C on O's site in a stack of monoclinic HfO2(010) between Pt(111) electrodes (1.3 Å from the outermost atomic plane of the electrode at interface 1, coordinated by 2 Hf and 1 Pt, 9.4×10¹³ cm⁻²) was studied in PBEsol (remark: one site in one model; the defect moves or rebonds away from this site; only its sign was checked against measurements), where its electron barrier shift (positive for an increase in effective work function) equals -0.16 eV. Within HSE06, a Ti vacancy in a stack of orthorhombic Hf0.5Zr0.5O2 between TiN(111) electrodes with 5.6 more O per nm² (at a depth of 2.3 Å into the electrode from interface 1, bonded to 6 N, 6.3×10¹³ cm⁻²) (remark: one site in one model; run without spin; only its sign was checked against measurements) is found to have an electron barrier shift (positive for an increase in effective work function) of 0.03 eV. interstitial O in a stack of monoclinic HfO2(010) between Mo(110) electrodes with 5.6 more O per nm² (defect in the m-HfO2 layer, 3.8 Å away from the electrode's terminating plane at interface 1, at a density of 9.4 × 10¹³ cm⁻²) was studied in LAK (remark: one site in one model; the defect moves or rebonds away from this site; only its sign was checked against measurements), where its electron barrier shift (positive for an increase in effective work function) equals 0.03 eV. Within HSE06, an O vacancy in a stack of amorphous HfO2 sandwiched between TiN(001) electrodes (2.0 Å from the outermost atomic plane of the electrode at interface 1, coordinated by 2 Hf and 1 Ti, 8.6×10¹³ cm⁻²) (remark: one site in one model; only its sign was checked against measurements) is found to have an electron barrier shift (positive for an increase in effective work function) of -0.04 eV. an O vacancy in a stack of amorphous ZrO2 between TiN(001) electrodes (2.0 Å from the electrode's outer plane at interface 1, at a site bonded to 1 Ti + 3 Zr, 8.6×10¹³ per cm²) was studied in r2SCAN (remark: one site in one model; the oxide holds a little charge at the Fermi level; only its sign was checked against measurements), where its electron barrier shift (positive for an increase in effective work function) equals -0.09 eV. Within HSE06, Al substituting for Hf in an orthorhombic Hf0.5Zr0.5O2 capacitor with W(001) electrodes (o-phase Hf0.5Zr0.5O2, distance to outer electrode plane 3.1 Å (interface 1), site CN = 6 (O), 7.5×10¹³ cm⁻²) (remark: one site in one model; another form of the defect shifts it differently; only its sign was checked against measurements) is found to have an electron barrier shift (positive for an increase in effective work function) of -0.02 eV. O_i in an amorphous-Al2O3 stack bounded by Mo(110) electrodes, with 6.2 more O atoms per nm² (1.4 Å from the outermost electrode layer at interface 1, areal density 8.9×10¹³ cm⁻²) was studied in r2SCAN (remark: one site in one model; the defect moves or rebonds away from this site; only its sign was checked against measurements), where its electron barrier shift (positive for an increase in effective work function) equals 0.30 eV. Within PBEsol, an O vacancy in an W(110)-electrode stack of amorphous Al2O3 holding 6.2 more O per nm² (1.4 Å from the outermost atomic plane of the electrode at interface 2, coordinated by 1 Al and 3 W, 8.8×10¹³ cm⁻²) (remark: one site in one model; only its sign was checked against measurements) is found to have an electron barrier shift (positive for an increase in effective work function) of -0.02 eV. Within HSE06, F_O in the Ru(0001)/a-SiO2/Ru(0001) stack with 1.1 excess O per nm² (2.4 Å from the outermost atomic plane of the electrode at interface 1, coordinated by 1 Ru and 1 Si, 10.5×10¹³ cm⁻²) (remark: one site in one model; run without spin; only its sign was checked against measurements) is found to have an electron barrier shift (positive for an increase in effective work function) of -0.48 eV. interstitial fluorine in a monoclinic HfO2(001) stack between TaC(001) electrodes (2.3 Å from the outermost electrode layer at interface 1, areal density 7.5×10¹³ cm⁻²) was studied in r2SCAN (remark: one site in one model; only its sign was checked against measurements), where its electron barrier shift (positive for an increase in effective work function) equals 0.18 eV. Within LAK, C on O's site in a stack of amorphous HfO2 between Ti3AlC(001) electrodes (in the interfacial atomic layer of the electrode at interface 1, 1 Al and 2 Hf nearest neighbours, areal density 7.2×10¹³ cm⁻²) (remark: one site in one model; the defect moves or rebonds away from this site; includes a wider rearrangement of the stack; another form of the defect shifts it differently; the oxide holds a little charge at the Fermi level; only its sign was checked against measurements) is found to have an electron barrier shift (positive for an increase in effective work function) of 0.15 eV. Within PBEsol, oxygen vacancy in TaN(001)/a-SiO2/TaN(001) stack with oxygen content raised by 4.0 atoms per nm² (2.0 Å from the outermost atomic plane of the electrode at interface 2, coordinated by 1 Si and 1 Ta, 8.0×10¹³ cm⁻²) (remark: one site in one model; only its sign was checked against measurements) is found to have an electron barrier shift (positive for an increase in effective work function) of 0.13 eV. Within LAK, Si substituting for Hf in a stack of monoclinic HfO2(010) sandwiched between W(110) electrodes with 5.6 extra O atoms/nm² (2.0 Å from the outer electrode plane, interface 1, nearest neighbours 6 O, 9.4×10¹³ per cm²) (remark: one site in one model; includes another atom's leaving its site; includes a wider rearrangement of the stack; another form of the defect shifts it differently; only its sign was checked against measurements) is found to have an electron barrier shift (positive for an increase in effective work function) of 0.30 eV. Within PBEsol, O interstitial in a TiN(001)-electroded amorphous SiO2 stack with 1.7 extra O atoms per nm² of area (1.8 Å from the outermost electrode layer at interface 2, areal density 8.6×10¹³ cm⁻²) (remark: one site in one model; only its sign was checked against measurements) is found to have an electron barrier shift (positive for an increase in effective work function) of 0.12 eV. Within LAK, O interstitial in a TaN(001)-electroded amorphous Al2O3 stack with 4.8 extra O atoms per nm² of area (within the electrode, d = 3.3 Å from interface 1, 8.0×10¹³ cm^-2) (remark: one site in one model; only its sign was checked against measurements) is found to have an electron barrier shift (positive for an increase in effective work function) of -0.01 eV. an N vacancy in a TaN(001)–a-HfO2–TaN(001) sandwich containing 4.8 surplus O atoms per nm² (at a depth of 4.4 Å into the electrode from interface 1, bonded to 6 Ta, 8.0×10¹³ cm⁻²) was studied in HSE06 (remark: one site in one model; only its sign was checked against measurements), where its electron barrier shift (positive for an increase in effective work function) equals -0.02 eV. interstitial-type O defect in an electrode/dielectric/electrode stack of Pt(111) and amorphous Al2O3 (1.5 Å from the outermost electrode layer at interface 2, areal density 9.9×10¹³ cm⁻²) was studied in HSE06 (remark: one site in one model; includes a wider rearrangement of the stack; run without spin; only its sign was checked against measurements), where its electron barrier shift (positive for an increase in effective work function) equals 0.05 eV. substitutional Si on the Mo site in the Mo(110)/amorphous SiO2/Mo(110) stack with 1.8 extra O atoms per nm² (in the interfacial atomic layer of the electrode at interface 1, 6 Mo and 2 O nearest neighbours, areal density 8.9×10¹³ cm⁻²) was studied in PBEsol (remark: one site in one model; includes another atom's leaving its site; includes a wider rearrangement of the stack; only its sign was checked against measurements), where its electron barrier shift (positive for an increase in effective work function) equals -0.03 eV. Within r2SCAN, interstitial-type H defect in an electrode/dielectric/electrode stack of Ru(0001) and amorphous HfO2 (within the electrode, d = 3.2 Å from interface 1, 10.5×10¹³ cm^-2) (remark: one site in one model; only its sign was checked against measurements) is found to have an electron barrier shift (positive for an increase in effective work function) of 0.00 eV. Within LAK, Si_Al in the Ru(0001)/a-Al2O3/Ru(0001) stack (2.4 Å from the outermost atomic plane of the electrode at interface 1, coordinated by 3 O and 2 Ru, 10.5×10¹³ cm⁻²) (remark: one site in one model; only its sign was checked against measurements) is found to have an electron barrier shift (positive for an increase in effective work function) of -0.27 eV.